crystal & space group & method & mixing energy relative to ScN and GaN in the Fm$\bar{3}$m structure [meV per atom] \\
\hline
ordered Sc$_{0.75}$Ga$_{0.25}$N & Pm$\bar{3}$m & PET-OMAD-S (machine-learned potential) & 66.03 \\